Simulation summary

transition state of the gas-phase ligand exchange Mo((CH3)3CN)2Cl2 + Si2H6 → MoH((CH3)3CN)2Cl + SiH3SiH2Cl, on the singlet surface by ωB97X-D3(BJ) → length of the developing silicon–chlorine bond 2.33 Å, MBO(Si···Cl) for the bond being formed 0.66
amorphous Ga-Zn mixed oxide with a molar Ga-to-Zn ratio of 1:1, O atom (bonded to 3 Ga at 1.83 to 1.93 Å), melt-quench model no. 7, without defects by r²SCAN with semicore states (remark: such values missed their lab check; a learned potential made the glass) → oxygen-17 quadrupolar coupling C_Q 5.75 MHz
bare InAs(110) surface, reaction AsH2C(CH3)3(g) → AsHC(CH3)3* + H* (dissociative adsorption; AsHC(CH3)3 goes to the In atom and H to the As atom) at two bonded surface atoms (bare In and bare As), 1.57 nm² surface cell by transition-state theory on r²SCAN+rVV10 (remark: this method missed its lab check on barriers) → base-10 logarithm of the rate constant (s⁻¹) at 400 °C, with the adsorbed state as the initial state 4.2, base-10 logarithm of the rate constant (s⁻¹) at 550 °C, with the adsorbed state as the initial state 5.7, base-10 logarithm of the rate constant (s⁻¹) at 700 °C, with the adsorbed state as the initial state 6.9
α-cristobalite SiO2(101) with a single-silanol density of 4.9 nm⁻², band of the wag of SiH2 bonded to I and O (mixed with the bend of OH bonded to Si; one mode per cell) at the reacting site before the step O-SiH2I* + H2O → O-SiH2(OH)* + HI (earlier: SiH2I2 binds at O-H and loses I as HI), cell area 1.6 nm² by rev-vdW-DF2 (remark: not checked against measurements) → out-of-plane IR intensity per cell 63 km/mol